{"compound": "LiS4TlY2", "space_group": "Cmcm, #63", "method": "r²SCAN", "Tl 6s orbital occupancy per atom": 1.9, "centroid of the occupied Tl 6s PDOS (E_VBM = 0) [eV]": -3.81, "Tl 6p orbital occupancy per atom": 0.8, "Y 4d orbital occupancy per atom": 1.7, "S 3p orbital occupancy per atom": 4.9, "centroid of the occupied S 3p PDOS (E_VBM = 0) [eV]": -2.07}
{"compound": "FeGeMgO4", "space_group": "Imma, #74", "method": "r2SCAN+U", "Fe 3d orbital occupancy per atom": 6.2, "centroid of the occupied Fe 3d PDOS (E_VBM = 0) [eV]": -3.38, "Ge 4s orbital occupancy per atom": 0.6, "centroid of the occupied Ge 4s PDOS (E_VBM = 0) [eV]": -9.00, "Ge 4p orbital occupancy per atom": 1.0, "centroid of the occupied Ge 4p PDOS (E_VBM = 0) [eV]": -5.99}
{"compound": "Ga3Pd2Sr2", "space_group": "C2/m, #12", "method": "r²SCAN", "Pd 4d orbital occupancy per atom": 9.4, "occupied Pd 4d band centre relative to E_F [eV]": -3.42, "Ga 4s orbital occupancy per atom": 1.3, "occupied Ga 4s band centre relative to E_F [eV]": -6.28, "Ga 4p orbital occupancy per atom": 2.4, "occupied Ga 4p band centre relative to E_F [eV]": -2.60}
{"compound": "AgAl2AuTe4", "space_group": "I-4, #82", "method": "r2SCAN+rVV10", "Ag 4d orbital occupancy per atom": 9.9, "centroid of the occupied Ag 4d PDOS (E_VBM = 0) [eV]": -3.96, "Au 5d orbital occupancy per atom": 9.8, "centroid of the occupied Au 5d PDOS (E_VBM = 0) [eV]": -3.57, "Al 3p orbital occupancy per atom": 1.8, "Te 5s orbital occupancy per atom": 1.7}
{"compound": "Ba2InO6Os", "space_group": "Fm-3m, #225", "method": "r²SCAN", "Ba 5p orbital occupancy per atom": 5.9, "centroid of the occupied Ba 5p PDOS (E_VBM = 0) [eV]": -11.87, "In 5s orbital occupancy per atom": 0.5, "centroid of the occupied In 5s PDOS (E_VBM = 0) [eV]": -7.42, "In 5p orbital occupancy per atom": 0.7, "centroid of the occupied In 5p PDOS (E_VBM = 0) [eV]": -5.26}
{"compound": "PaRb3S8U3", "space_group": "R-3m, #166", "method": "r2SCAN+rVV10", "U 5f orbital occupancy per atom": 3.1, "occupied U 5f band centre relative to E_F [eV]": -0.64, "S 3p orbital occupancy per atom": 4.6, "occupied S 3p band centre relative to E_F [eV]": -3.87}
{"compound": "C6H6AgN3O4", "space_group": "P2_1/c, #14", "method": "r2SCAN+rVV10", "N 2p orbital occupancy per atom": 3.4, "centroid of the occupied N 2p PDOS (E_VBM = 0) [eV]": -5.70, "H 1s orbital occupancy per atom": 0.6, "centroid of the occupied H 1s PDOS (E_VBM = 0) [eV]": -6.66}
{"compound": "Ge6Mn6Sc", "space_group": "Immm, #71", "method": "r²SCAN", "Ge 4p orbital occupancy per atom": 3.0, "occupied Ge 4p band centre relative to E_F [eV]": -3.69}
{"compound": "Co2MnNi8", "space_group": "C2/m, #12", "method": "r²SCAN", "Mn 3d orbital occupancy per atom": 5.7, "occupied Mn 3d band centre relative to E_F [eV]": -2.67, "Co 3d orbital occupancy per atom": 7.7, "occupied Co 3d band centre relative to E_F [eV]": -3.05, "Ni 3d orbital occupancy per atom": 8.8, "occupied Ni 3d band centre relative to E_F [eV]": -2.34}
{"compound": "Mg2Ni7", "space_group": "C2/m", "method": "r²SCAN", "Ni 3d orbital occupancy per atom": 8.9, "occupied Ni 3d band centre relative to E_F [eV]": -1.99}
{"compound": "Br8Np2Tl", "space_group": "P-1, #2", "method": "r2SCAN+U", "Tl 6s orbital occupancy per atom": 2.0, "occupied Tl 6s band centre relative to E_F [eV]": -3.84, "Tl 6p orbital occupancy per atom": 0.7, "Np 6d orbital occupancy per atom": 1.9, "Np 5f orbital occupancy per atom": 4.0, "occupied Np 5f band centre relative to E_F [eV]": -1.11}
{"compound": "As3H2NaO12Zn3", "space_group": "C2/c, #15", "method": "r²SCAN", "Zn 3d orbital occupancy per atom": 9.9, "centroid of the occupied Zn 3d PDOS (E_VBM = 0) [eV]": -3.88, "H 1s orbital occupancy per atom": 0.4, "centroid of the occupied H 1s PDOS (E_VBM = 0) [eV]": -7.48, "As 4s orbital occupancy per atom": 0.5, "centroid of the occupied As 4s PDOS (E_VBM = 0) [eV]": -8.96}
{"compound": "SrCu2P4", "space_group": "I4/mmm", "method": "r²SCAN", "Cu 3d orbital occupancy per atom": 9.7, "occupied Cu 3d band centre relative to E_F [eV]": -4.29, "P 3p orbital occupancy per atom": 3.9, "occupied P 3p band centre relative to E_F [eV]": -5.07}
{"compound": "BiGaOSc4", "space_group": "Cmcm, #63", "method": "r²SCAN", "Sc 3d orbital occupancy per atom": 1.8, "occupied Sc 3d band centre relative to E_F [eV]": -2.17, "Ga 4s orbital occupancy per atom": 1.3, "occupied Ga 4s band centre relative to E_F [eV]": -6.50, "Ga 4p orbital occupancy per atom": 2.9, "occupied Ga 4p band centre relative to E_F [eV]": -1.77}
{"compound": "TlBa2Cu2CmO7", "space_group": "Pmm2, #25", "method": "r2SCAN+U", "O 2p orbital occupancy per atom": 5.1, "centroid of the occupied O 2p PDOS (E_VBM = 0) [eV]": -2.72}
{"compound": "guanine (C5H5N5O)", "method": "r2SCAN+rVV10", "C 2p orbital occupancy per atom": 2.1, "centroid of the occupied C 2p PDOS (E_VBM = 0) [eV]": -6.22, "H 1s orbital occupancy per atom": 0.5, "centroid of the occupied H 1s PDOS (E_VBM = 0) [eV]": -7.90, "O 2p orbital occupancy per atom": 4.7, "centroid of the occupied O 2p PDOS (E_VBM = 0) [eV]": -3.85}
{"compound": "Ba2Fe10NiO22Sn2", "space_group": "P-3m1, #164", "method": "r2SCAN+U", "Sn 5s orbital occupancy per atom": 0.6, "centroid of the occupied Sn 5s PDOS (E_VBM = 0) [eV]": -6.67, "Sn 5p orbital occupancy per atom": 0.9, "centroid of the occupied Sn 5p PDOS (E_VBM = 0) [eV]": -4.17, "O 2p orbital occupancy per atom": 5.2, "centroid of the occupied O 2p PDOS (E_VBM = 0) [eV]": -2.93}
{"compound": "Ag2Al3", "space_group": "R-3m", "method": "r²SCAN", "Ag 4d orbital occupancy per atom": 9.8, "occupied Ag 4d band centre relative to E_F [eV]": -5.85, "Al 3p orbital occupancy per atom": 2.3, "occupied Al 3p band centre relative to E_F [eV]": -4.24}
{"compound": "VOF2", "space_group": "P1", "method": "r2SCAN+U", "V 3d orbital occupancy per atom": 2.9, "centroid of the occupied V 3d PDOS (E_VBM = 0) [eV]": -3.67, "O 2p orbital occupancy per atom": 4.6, "centroid of the occupied O 2p PDOS (E_VBM = 0) [eV]": -3.66, "F 2p orbital occupancy per atom": 5.6, "centroid of the occupied F 2p PDOS (E_VBM = 0) [eV]": -4.87}
{"compound": "Zr6IrAs2", "space_group": "P-62m", "method": "r²SCAN", "Zr 4d orbital occupancy per atom": 3.1, "occupied Zr 4d band centre relative to E_F [eV]": -1.91, "Ir 5d orbital occupancy per atom": 7.8, "occupied Ir 5d band centre relative to E_F [eV]": -3.48, "As 4s orbital occupancy per atom": 1.5, "occupied As 4s band centre relative to E_F [eV]": -11.62}
{"compound": "Co3N5Sr3", "space_group": "P-1, #2", "method": "r²SCAN", "Co 3d orbital occupancy per atom": 7.3, "occupied Co 3d band centre relative to E_F [eV]": -3.62, "N 2p orbital occupancy per atom": 4.5, "occupied N 2p band centre relative to E_F [eV]": -3.82}
{"compound": "Sc4Cu2Ga5", "space_group": "P2/m", "method": "r²SCAN", "Sc 3d orbital occupancy per atom": 1.9, "occupied Sc 3d band centre relative to E_F [eV]": -1.94, "Cu 3d orbital occupancy per atom": 9.7, "occupied Cu 3d band centre relative to E_F [eV]": -3.61, "Ga 4s orbital occupancy per atom": 1.2, "occupied Ga 4s band centre relative to E_F [eV]": -6.42}
{"compound": "La2RhGa7", "space_group": "P-4m2", "method": "r²SCAN", "La 5d orbital occupancy per atom": 2.1, "occupied La 5d band centre relative to E_F [eV]": -2.52, "La 4f orbital occupancy per atom": 0.2, "occupied La 4f band centre relative to E_F [eV]": -1.63, "Rh 4d orbital occupancy per atom": 8.4, "occupied Rh 4d band centre relative to E_F [eV]": -2.14}
{"compound": "GeRh4SnZn2", "space_group": "P4/mmm, #123", "method": "r²SCAN", "Rh 4d orbital occupancy per atom": 8.6, "occupied Rh 4d band centre relative to E_F [eV]": -2.81, "Zn 3d orbital occupancy per atom": 10, "occupied Zn 3d band centre relative to E_F [eV]": -7.67, "Sn 5s orbital occupancy per atom": 1.3, "occupied Sn 5s band centre relative to E_F [eV]": -8.99}